Compound  Space group  Method  Result
perovskite InCrO3  -  r²SCAN+U  rms displacement at 298 K (O, a) 0.073 Å; rms displacement at 298 K (O, b) 0.082 Å; rms displacement at 298 K (O, c) 0.074 Å
Y4N2Se2S  C2/m  DFT (r2SCAN)  rms displacement at 298 K (Y, a) 0.077 Å; rms displacement at 298 K (Y, b) 0.071 Å; rms displacement at 298 K (Y, c) 0.075 Å; rms displacement at 298 K (N, a) 0.087 Å; rms displacement at 298 K (N, b) 0.077 Å; rms displacement at 298 K (N, c) 0.082 Å
Ba2SrIn2As4  C2/m  r²SCAN+rVV10  rms displacement at 298 K (In, a) 0.104 Å; rms displacement at 298 K (In, b) 0.101 Å; rms displacement at 298 K (In, c) 0.116 Å; rms displacement at 298 K (As, a) 0.107 Å; rms displacement at 298 K (As, b) 0.101 Å; rms displacement at 298 K (As, c) 0.108 Å
Ba2SrO3  Fddd  DFT (r2SCAN)  rms displacement at 298 K (Ba, a) 0.093 Å; rms displacement at 298 K (Ba, b) 0.093 Å; rms displacement at 298 K (Ba, c) 0.093 Å; rms displacement at 298 K (Sr, a) 0.087 Å; rms displacement at 298 K (Sr, b) 0.090 Å; rms displacement at 298 K (Sr, c) 0.088 Å
Fe2P2O7  P21/c  r²SCAN+U  rms displacement at 298 K (Fe, a) 0.091 Å; rms displacement at 298 K (Fe, b) 0.076 Å; rms displacement at 298 K (Fe, c) 0.087 Å; rms displacement at 298 K (P, a) 0.070 Å; rms displacement at 298 K (P, b) 0.066 Å; rms displacement at 298 K (P, c) 0.079 Å
Tl4SiS4  Cc  r²SCAN+rVV10  rms displacement at 298 K (S, a) 0.168 Å; rms displacement at 298 K (S, b) 0.167 Å; rms displacement at 298 K (S, c) 0.167 Å
Cu2RhF6  Pnnm  DFT (r2SCAN)  rms displacement at 298 K (F, a) 0.137 Å; rms displacement at 298 K (F, b) 0.115 Å; rms displacement at 298 K (F, c) 0.121 Å
Ca3Al2As4  C2/c  DFT (r2SCAN)  rms displacement at 298 K (Ca, a) 0.099 Å; rms displacement at 298 K (Ca, b) 0.096 Å; rms displacement at 298 K (Ca, c) 0.137 Å; rms displacement at 298 K (Al, a) 0.091 Å; rms displacement at 298 K (Al, b) 0.087 Å; rms displacement at 298 K (Al, c) 0.092 Å
CsBaVS4  Pnma  r²SCAN+rVV10  rms displacement at 298 K (V, a) 0.119 Å; rms displacement at 298 K (V, b) 0.106 Å; rms displacement at 298 K (V, c) 0.110 Å; rms displacement at 298 K (S, a) 0.145 Å; rms displacement at 298 K (S, b) 0.138 Å; rms displacement at 298 K (S, c) 0.136 Å
HfV2F8  C2/m  r²SCAN+U  rms displacement at 298 K (Hf, a) 0.088 Å; rms displacement at 298 K (Hf, b) 0.075 Å; rms displacement at 298 K (Hf, c) 0.098 Å; rms displacement at 298 K (V, a) 0.089 Å; rms displacement at 298 K (V, b) 0.086 Å; rms displacement at 298 K (V, c) 0.079 Å
high-temperature monoclinic BiPO4  -  DFT (r2SCAN)  rms displacement at 298 K (Bi, a) 0.085 Å; rms displacement at 298 K (Bi, b) 0.085 Å; rms displacement at 298 K (Bi, c) 0.085 Å; rms displacement at 298 K (P, a) 0.080 Å; rms displacement at 298 K (P, b) 0.075 Å; rms displacement at 298 K (P, c) 0.075 Å
Na2SiO3  Cmc21  DFT (r2SCAN)  rms displacement at 298 K (Na, a) 0.107 Å; rms displacement at 298 K (Na, b) 0.111 Å; rms displacement at 298 K (Na, c) 0.106 Å; rms displacement at 298 K (Si, a) 0.079 Å; rms displacement at 298 K (Si, b) 0.074 Å; rms displacement at 298 K (Si, c) 0.068 Å
LiInGeO4  Pnma  DFT (r2SCAN)  rms displacement at 298 K (Li, a) 0.169 Å; rms displacement at 298 K (Li, b) 0.141 Å; rms displacement at 298 K (Li, c) 0.120 Å; rms displacement at 298 K (In, a) 0.065 Å; rms displacement at 298 K (In, b) 0.066 Å; rms displacement at 298 K (In, c) 0.069 Å
K2LiInAs2  Cmce  r²SCAN+rVV10  rms displacement at 298 K (In, a) 0.098 Å; rms displacement at 298 K (In, b) 0.110 Å; rms displacement at 298 K (In, c) 0.102 Å; rms displacement at 298 K (As, a) 0.104 Å; rms displacement at 298 K (As, b) 0.112 Å; rms displacement at 298 K (As, c) 0.105 Å
Ti  P6/mmm  DFT (r2SCAN)  rms displacement at 298 K (Ti, c) 0.072 Å; rms displacement at 298 K (Ti, perpendicular to c) 0.079 Å
BaCuScTe2Se  Cmcm  r²SCAN+rVV10  rms displacement at 298 K (Ba, a) 0.095 Å; rms displacement at 298 K (Ba, b) 0.111 Å; rms displacement at 298 K (Ba, c) 0.106 Å; rms displacement at 298 K (Cu, a) 0.139 Å; rms displacement at 298 K (Cu, b) 0.123 Å; rms displacement at 298 K (Cu, c) 0.124 Å
SrCuO2(O2)  P-1  DFT (r2SCAN)  rms displacement at 298 K (O, a) 0.108 Å; rms displacement at 298 K (O, b) 0.108 Å; rms displacement at 298 K (O, c) 0.122 Å
6H-perovskite Ba3ZrIr2O9  -  DFT (r2SCAN)  rms displacement at 298 K (O, c) 0.082 Å; rms displacement at 298 K (O, perpendicular to c) 0.084 Å
Sr2Bi2O7  Imma  DFT (r2SCAN)  rms displacement at 298 K (Sr, a) 0.081 Å; rms displacement at 298 K (Sr, b) 0.104 Å; rms displacement at 298 K (Sr, c) 0.107 Å; rms displacement at 298 K (Bi, a) 0.059 Å; rms displacement at 298 K (Bi, b) 0.060 Å; rms displacement at 298 K (Bi, c) 0.061 Å
Sr2CuTe2F2  P-4m2  DFT (r2SCAN)  rms displacement at 298 K (Sr, c) 0.159 Å; rms displacement at 298 K (Sr, perpendicular to c) 0.098 Å; rms displacement at 298 K (Cu, c) 0.139 Å; rms displacement at 298 K (Cu, perpendicular to c) 0.121 Å; rms displacement at 298 K (Te, c) 0.127 Å; rms displacement at 298 K (Te, perpendicular to c) 0.113 Å
Mg2GaSbO6  R3  DFT (r2SCAN)  rms displacement at 298 K (O, c) 0.071 Å; rms displacement at 298 K (O, perpendicular to c) 0.066 Å
Li2CeMgSe4  P2/m  DFT (r2SCAN)  rms displacement at 298 K (Mg, a) 0.131 Å; rms displacement at 298 K (Mg, b) 0.121 Å; rms displacement at 298 K (Mg, c) 0.110 Å; rms displacement at 298 K (Se, a) 0.104 Å; rms displacement at 298 K (Se, b) 0.105 Å; rms displacement at 298 K (Se, c) 0.103 Å
Mo5Ge3C  P63/mcm  DFT (r2SCAN)  rms displacement at 298 K (Mo, c) 0.064 Å; rms displacement at 298 K (Mo, perpendicular to c) 0.060 Å; rms displacement at 298 K (Ge, c) 0.077 Å; rms displacement at 298 K (Ge, perpendicular to c) 0.058 Å; rms displacement at 298 K (C, c) 0.062 Å; rms displacement at 298 K (C, perpendicular to c) 0.071 Å
MgPdO3  R3c  DFT (r2SCAN)  rms displacement at 298 K (Mg, c) 0.070 Å; rms displacement at 298 K (Mg, perpendicular to c) 0.066 Å; rms displacement at 298 K (Pd, c) 0.050 Å; rms displacement at 298 K (Pd, perpendicular to c) 0.049 Å; rms displacement at 298 K (O, c) 0.069 Å; rms displacement at 298 K (O, perpendicular to c) 0.065 Å
Ta3W(PO4)6  R3  r²SCAN+U  rms displacement at 298 K (O, c) 0.112 Å; rms displacement at 298 K (O, perpendicular to c) 0.107 Å
RbMgAuSe2  Cmme  r²SCAN+rVV10  rms displacement at 298 K (Au, a) 0.188 Å; rms displacement at 298 K (Au, b) 0.145 Å; rms displacement at 298 K (Au, c) 0.147 Å; rms displacement at 298 K (Se, a) 0.153 Å; rms displacement at 298 K (Se, b) 0.139 Å; rms displacement at 298 K (Se, c) 0.144 Å
Zn3CoFe8O16  P-4m2  r²SCAN+U  rms displacement at 298 K (Zn, c) 0.073 Å; rms displacement at 298 K (Zn, perpendicular to c) 0.073 Å; rms displacement at 298 K (Co, c) 0.070 Å; rms displacement at 298 K (Co, perpendicular to c) 0.069 Å; rms displacement at 298 K (Fe, c) 0.068 Å; rms displacement at 298 K (Fe, perpendicular to c) 0.067 Å
Ba2Ta2TeO10  Pbca  DFT (r2SCAN)  rms displacement at 298 K (Ba, a) 0.098 Å; rms displacement at 298 K (Ba, b) 0.085 Å; rms displacement at 298 K (Ba, c) 0.100 Å; rms displacement at 298 K (Ta, a) 0.059 Å; rms displacement at 298 K (Ta, b) 0.072 Å; rms displacement at 298 K (Ta, c) 0.064 Å
TlCdBr3  Pnma  r²SCAN+rVV10  rms displacement at 298 K (Br, a) 0.151 Å; rms displacement at 298 K (Br, b) 0.140 Å; rms displacement at 298 K (Br, c) 0.143 Å
Ca2Cu3O5  Cmmm  DFT (r2SCAN)  rms displacement at 298 K (O, a) 0.077 Å; rms displacement at 298 K (O, b) 0.074 Å; rms displacement at 298 K (O, c) 0.118 Å
Sr3Al3N5  P-1  DFT (r2SCAN)  rms displacement at 298 K (N, a) 0.079 Å; rms displacement at 298 K (N, b) 0.080 Å; rms displacement at 298 K (N, c) 0.077 Å
Bi5Fe2O12  C2/m  r²SCAN+U  rms displacement at 298 K (Bi, a) 0.087 Å; rms displacement at 298 K (Bi, b) 0.084 Å; rms displacement at 298 K (Bi, c) 0.077 Å; rms displacement at 298 K (Fe, a) 0.072 Å; rms displacement at 298 K (Fe, b) 0.072 Å; rms displacement at 298 K (Fe, c) 0.083 Å